Simulation summary

When monoclinic ordered SnTe$_{0.625}$S$_{0.375}$ (Cm) is calculated with rev-vdW-DF2, the enthalpy of formation is -0.37 eV per atom.
When MnNi5Zn6 (Immm) is calculated with HSE06 (remark: doubtful: it includes the strain energy of another functional's geometry), the enthalpy of formation is -0.20 eV per atom.
We ran LDA on monoclinic Hf$_2$TiSe$_2$Te$_4$ (C2/m) (remark: doubtful: it includes the strain energy of another functional's geometry) and found that its enthalpy of formation is -0.91 eV per atom.
When monoclinic ZrTe$_3$ (P2$_1$/m) is calculated with HSE06+D3(BJ) (remark: doubtful: it includes the strain energy of another functional's geometry), the enthalpy of formation is -0.85 eV per atom.
We ran HSE06 on monoclinic CsHgBrICl (P2$_1$/m) and found that its enthalpy of formation is -1.18 eV per atom.
When triclinic Ge$_4$RuP$_4$ (P1) is calculated with LDA (remark: doubtful: it includes the strain energy of another functional's geometry), the enthalpy of formation is -0.23 eV per atom.
We ran mBEEF on monoclinic Ni$_2$Cu$_3$Al$_5$ (Cm) (remark: doubtful: it includes the strain energy of another functional's geometry) and found that its enthalpy of formation is -0.46 eV per atom.
When Hf2Ta3V2C7 (R3m) is calculated with PET-OMat-S (machine-learned potential), the enthalpy of formation is -0.69 eV per atom.